Calculated properties

anatase TiO₂, F replacing O (F_O), atoms exchanged with reservoirs of the pure elements; rev-vdW-DF2 with HSE06 band edges (remark: not checked against measurements); formation energy with the Fermi level at midgap -1.85 eV; favored charge state for the Fermi level at the gap center 1 e
gas-phase dissociation SiMe2(SH) → SiMe2 + SH; ωB97M-V//ωB97X-D3(BJ) (remark: not checked against measurements); bond dissociation energy D_0 2.74 eV
bare (0001) face of ruthenium, full inhibitor layer of butanal (bound by butanal → C4H7O* + ½ H2), supercell area 1.57 nm², surface density 3.8 molecules per nm²; r²SCAN+rVV10 (remark: this method missed its lab check on layers' densities and losses); reaction energy per molecule, averaged over the layer -1.45 eV; reaction energy for refilling the vacancy left by the most weakly bound molecule -1.18 eV
3.12 cat.% Sn-doped tetragonal ZrO₂ (P42/nmc) with 1.56% uncompensated O vacancies per O site, zero stress, one Zr₃₁SnO₆₃ special quasirandom structure (SQS); HSE06 (remark: the same calculation in r2SCAN+rVV10 missed its lab check); mean strain-clamped static permittivity, electronic plus ionic 51.8; lowest eigenvalue of the clamped static dielectric tensor 19.2; middle eigenvalue of the static dielectric tensor at fixed strain 67.5; highest principal component of the static clamped-strain permittivity 68.7
bare TiN(100), full inhibitor layer of acetic acid (bound by AcOH → C2H3O2* + ½ H2), 1.78 nm² cell, 5.6 molecules per nm²; r²SCAN+rVV10; electronic work function (eWF) 2.81 eV
the gas-phase dissociative ionization e⁻ + CHCl2Br → CCl2Br + H⁺ + 2 e⁻; CCSD(T)//ωB97X-D3(BJ); minimum energy thermochemically required for the reaction at 0 K 17.57 eV
Σ5 (310)[001] symmetric tilt grain boundary of Cu3Au-type Al₃Sc with substitutional Cu on Al sites, solute coverage 1.89 atoms/nm²; r2SCAN; smallest distance between an copper atom and any aluminum atom 2.54 Å; smallest distance between an copper atom and any scandium atom 3.08 Å; change in grain boundary normal expansion with respect to the clean boundary -0.10 Å
gas-phase transition state en route from RuOF₄ and HCl to the addition product Ru(OH)ClF₄, singlet PES; ωB97X-D3(BJ) (remark: a structure keeps a stray imaginary mode; spin-contaminated); bond-breaking H···Cl distance 1.65 Å; bond order (Mayer) of the H–Cl bond undergoing cleavage 0.40; d(Ru–Cl) of the forming bond 2.46 Å; Mayer bond order of the forming Ru-Cl bond 0.79; d(H–O) of the forming bond 1.14 Å; Mayer bond order of the forming H-O bond 0.52
BCl3 adsorbed on Si(111), with one CH3 on each top Si atom, coverage 0.87 per nm², intact; ωB97M-V//r²SCAN+rVV10 (remark: not checked against measurements); E_slab+ads − E_slab − E_ads,free -0.34 eV
amorphous In-Ga-Zn oxide (In:Ga:Zn = 4:2:3), Ga atom (bonded to 4 O; 3.21 Å from the defect) at interstitial H (charge -1; as a hydroxyl; nearest metals Zn at 2.5 Å, In at 2.7 Å, In at 2.7 Å, In at 2.9 Å and Ga at 3.1 Å); r2SCAN (remark: such values missed their lab check; a learned potential made the glass; it may ionize in a larger cell; metals trap two of the electrons, and in HSE06 such forms are almost never as stable as charge +1; the sign means little, as η is near 1); ⁷¹Ga QCC (C_Q) 9.3 MHz; EFG tensor asymmetry 0.98
monoclinic HfO₂ [P2₁/c], In replacing Hf (In_Hf), charge +1, spin 1, about C1 symmetry, nucleus: O with 2 Hf at 2.07 to 2.10 Å, 1 O at 2.32 Å and 1 In at 2.50 Å, 2.98 Å from the atom with the most spin; r²SCAN on HSE06 geometries (remark: a lower, rearranged state exists; in a test radical the isotropic part was over 25% off the all-electron value); ¹⁷O isotropic hyperfine coupling constant -39.2 MHz; uniaxial hyperfine constant b of the oxygen-17 nucleus (A∥ = a + 2b) -43.4 MHz
vanadium and nitrogen co-doped monoclinic HfO₂ (P21/c) with cation-site and anion-site dopant fractions of 6.25% and 3.12% respectively, zero stress, one Hf₃₀V₂O₆₂N₂ special quasirandom structure (SQS); r2SCAN; mean strain-clamped static permittivity, electronic plus ionic 18.7; lowest eigenvalue of the clamped static dielectric tensor 16.0; middle eigenvalue of the static dielectric tensor at fixed strain 19.9; highest principal component of the static clamped-strain permittivity 20.2
perovskite SrTiO₃:Ba (1 Ba_Sr per 4 f.u.), film with +3% biaxial strain in the (001) plane, Pm symmetry; PBEsol (remark: not checked against measurements; for one orientation of the dopants); lowest optical phonon frequency ω(Γ) for the 20-atom cell with no LO-TO correction 62 cm^-1; frequency of the hardest optical Γ mode in the 20-atom cell with no LO-TO correction 798 cm^-1
TaSi₂ [P6₂22], Au in solid solution, chemical potentials bounded by the elemental phases or spontaneous vacancy formation, competing compounds not considered; RPBE on r²SCAN geometries (remark: the same calculation in r2SCAN missed its lab check); equilibrium activation energy for diffusion by the Si vacancy mechanism, relative to its most stable site (Ta-rich limit) 1.92 eV; equilibrium activation energy for diffusion by the Si vacancy mechanism, relative to its most stable site (Si-rich limit) 2.58 eV
Si–H bond-breaking reaction between the F⁻ anion and Si(OH)₃-H with water as solvent, associative pathway, 3 additional explicit waters, etchant concentration 1 mol/L; B3LYP-D4/C-PCM (remark: this method missed its lab check); free energy rise between the two structures that determine the ωB97M-V barrier (25 °C) 91.9 kJ/mol
N₂ on the (321) surface of molybdenum; RPBE//rev-vdW-DF2 (remark: the same calculation in rev-vdW-DF2 missed its lab check); chemisorption or physisorption energy (negative if bound) -0.99 eV; formation energy relative to NH₃(g) and H₂(g) 0.62 eV
wurtzite AlN doped with 33.3% Sc on the cation sites, (0001) epitaxial film, +2% biaxial strain, alloy modeled by one Al₃₂Sc₁₆N₄₈ SQS, polarization reversal of 48 formula units along the lowest path found without constraints; r²SCAN+rVV10 (remark: not checked against measurements); ferroelectric switching barrier 53.6 meV per formula unit
HfSiO₄ [I4₁/amd], vacancy–H defect pair (Va_Hf–Hᵢ), charge -1, C1 symmetry, local vibrational mode: the 3rd highest of 3 found about its light atoms, in a phonon gap; r2SCAN (remark: its lab check passed, but had no case like this; further local modes may be missing; may lie within the host's longitudinal optical band); harmonic wavenumber ν̃ 714 cm^-1; harmonic LVM frequency with the defect's ¹⁶O replaced by ¹⁸O 706 cm^-1
gaseous GaH2(OMe2), name: (dimethyl ether)dihydridogallium; ωB97M-V//ωB97X-D3(BJ) (remark: not checked against measurements); AEA to a weakly bound anionic complex of fragments 0.91 eV
reaction cyclo[CH2CH2CH2CH2CH2CH2]* → cyclo[CH2CH2CH2CH2CH2CH]* + H* on Mo/N-terminated β-Mo2N(001); harmonic transition-state theory on rev-vdW-DF2 (remark: this method missed its lab check on barriers); log10 of the rate constant of the forward reaction in s⁻¹ at 200 °C 5.9; log10 of the rate constant of the forward reaction in s⁻¹ at 300 °C 7.0; log10 of the rate constant of the forward reaction in s⁻¹ at 400 °C 7.7; log10 of the reverse rate constant in s⁻¹ at 300 °C, per site at unit coverages 5.4; base-10 logarithm of the reactive sticking coefficient at 300 °C -2.6
breaking of the Sc-N bond in a cluster model of ScN, Sc(OH)₂(H₂O)-NHSc(OH)₂(H₂O), on reaction with H₃PO₄ in the aqueous phase, 3 additional explicit H₂O, etchant at 1 mol L⁻¹, path starting with binding of the new group at the metal center; ωB97M-V/C-PCM//B3LYP-D4 (remark: this method missed its lab check; rough, as its top isn't a saddle; the metal has fewer neighbors than in many solids, so may react far more easily than its film; the metal may hold too few waters; ωB97M-V's barriers on metals are below measured ones; forms with a further bridge, which can be much lower, were left out); activation free energy at 25 °C (largest rise from the reactants or any earlier minimum) 62.5 kJ/mol; common logarithm of the transition-state theory (TST) rate per bond per second in 1 molar etchant at 25 °C 1.8
Cu(111) (clean surface), ordered monolayer of the amine C10H6F17N (R-NH2 → RNH2*, R = 1H,1H,2H,2H-perfluorodecyl), molecular coverage 2.6 nm⁻², 1 per periodic cell; r²SCAN+rVV10 on rev-vdW-DF2 geometries (remark: not checked against measurements); ΔE_rxn per molecule (vs uncoated surface + gas, negative if favourable) -1.60 eV; substrate work function before coating 4.97 eV
amorphous Si₃N₄ with surface densities of 4.3 NH₂ and 4.3 NH per nm², reaction [C4H11O3Si]* + Ru(tmm)(CO)3 → [C4H11O3Si]Ru(tmm)(CO)2* + CO (Ru(tmm)(CO)3 = tricarbonyl(trimethylenemethane)ruthenium) at a full inhibitor layer of butyltrihydroxysilane (bound by Si(nBu)(OH)3 + NH2* → SiC4H11O3* + NH3; 3.4 per nm²), supercell area 1.16 nm², p_gas = 10 Pa; transition-state theory on rev-vdW-DF2//r²SCAN+rVV10 (remark: not checked against measurements; its edge-sharing tetrahedra may be unusually reactive; one patch of a glass that a learned potential made; the slab has a lower form; with estimated vibrations); log10 of the net rate per site in s⁻¹ at 150 °C, ignoring competing reactions -21.0; log10 of the net rate per site in s⁻¹ at 250 °C, ignoring competing reactions -17.0; log10 of the net rate per site in s⁻¹ at 350 °C, ignoring competing reactions -14.3
loss of neutral NiPr₂ on electron ionization of gas-phase Si(NiPr₂) to leave Si⁺ and 2 free electrons; B2GP-PLYP-D3(BJ)//ωB97X-D3(BJ) (remark: not checked against measurements); minimum energy thermochemically required for the reaction at 0 K 11.89 eV
gaseous SnBr2I, name: dibromoiodotin; r²SCAN-D4//ωB97X-D3(BJ) (remark: not checked against measurements); vertical IP 8.70 eV; adiabatic ionization energy 8.13 eV; EA (adiabatic) 3.85 eV
an O vacancy with added H near the interface of amorphous SiO2 on amorphous InGaZnO4 (model 2), 0.5 Å into the amorphous SiO2 from interface 2; TASK (remark: one site in one model; shallow levels aren't counted; the passivant doesn't stay bonded at the defect; its depth differs with its charge); lowest-formation-energy charge state with the Fermi level at the valence band edge of amorphous InGaZnO₄ 3 e; equilibrium defect charge in the n-type limit, EF = EC of amorphous InGaZnO₄ 1 e
Al-doped rutile TiO₂ with 1 Al replacing Ti and 1 interstitial H per 8 formula units, lowest-energy ordering identified, epitaxial (110) film strained biaxially by +2%, P1, parent rutile axes with a ≤ b, single-domain state at T = 0 K, strain held fixed; PBEsol (remark: the same calculation in r2SCAN+rVV10 missed its lab check; the cell is polar, so this may be a frozen ferroelectric's response; undoped rutile TiO2 comes out much too soft); out-of-plane differential permittivity averaged over fields from −1 to +1 MV/cm 94.4; induced out-of-plane polarisation at a field of 1 MV/cm, in the stiffer sense 7.35 μC/cm2; capacitive energy density at 1 MV/cm (E ⊥ film plane, stiffer bias direction) 3.38 J/cm³
Si₄₂C₁₀O₆₄ model of amorphous silicon oxycarbide containing 9 at.% carbon and no hydrogen, reaction Si-O + H2 → Si-H + H-O of one molecule with one Si-O bond, one bond chosen for a low TS, 1.7 Å long, coordination 3 O + 1 C at the attacked Si and 2 Si at the leaving O, angle at that O 125°; r²SCAN+rVV10 (remark: the glass is a bond-switching model); ZPVE contribution to the reactant-complex energy (w.r.t. the infinitely separated molecule and glass) 0.03 eV; transition-state ΔZPE with respect to the free molecule and the bare glass 0.10 eV; ZPVE contribution to the reaction energy ΔEr (w.r.t. the gas-phase reactant and guest-free glass) 0.27 eV
a free-standing (110) film of 6 cation layers cut from tetragonal (P42/nmc) Hf0.5Zr0.5O2, indexed on a 3.6 × 3.6 × 5.2 Å cell, Hf and Zr in alternate planes, with 2 HCl taken up on each face per 26 Å² cell; r²SCAN+rVV10 (remark: not checked against measurements; it may have no barrier to the lower form; only metastable); average bond length of surface Cl bonded to 1 cation 2.47 Å; avg. Bader charge of surface Cl (1-fold cation-coordinated) -0.66 e; average bond length d_avg of surface O coordinated to 4 metal atoms 2.21 Å; mean QTAIM charge of surface O with 4 nearest-neighbour cations -1.34 e; mean surface M–(μ_2-OH) distance 2.12 Å; average Bader charge per surface OH group with 2 cation neighbors -0.66 e
enolic acetylacetone molecule adsorbed on a clean RuO₂(110) slab, coverage 0.85 per nm², reacted: split into C5H7O2 (on Ru) and H (on O), 1 O-H bond opened; vdW-DF2 (remark: the same calculation in r2SCAN+rVV10 missed its lab check; other products may be lower); reactive chemisorption energy, gas-phase reference (negative = exothermic) -2.27 eV
the gas-phase dissociation n-C3F7I → n-C3F7 + I, parent molecule: heptafluoro-1-iodopropane; B2GP-PLYP-D3(BJ)//ωB97X-D3(BJ) (remark: not checked against measurements); bond dissociation energy D_0 2.10 eV
amorphous SiO₂ with 4.1 OH per 100 Å² of surface, reaction [C6H4N3]* + Mo(CO)6 → [C6H4N3]Mo(CO)5* + CO at a full inhibitor layer of benzotriazole (bound by benzotriazole + OH* → C6H4N3* + H2O; 2.1 per nm²), less one molecule per cell,, supercell area 1.45 nm², p_gas = 10 Pa; transition-state theory on ωB97M-V//r²SCAN+rVV10 (remark: not checked against measurements; from a constrained structure, not a true saddle; one patch of a glass that a learned potential made; the reference layer relaxed to a lower form; the slab has a lower form; with estimated vibrations); log10 of the net rate per site in s⁻¹ at 150 °C, ignoring competing reactions -11.0; log10 of the net rate per site in s⁻¹ at 250 °C, ignoring competing reactions -8.8; log10 of the net rate per site in s⁻¹ at 350 °C, ignoring competing reactions -7.3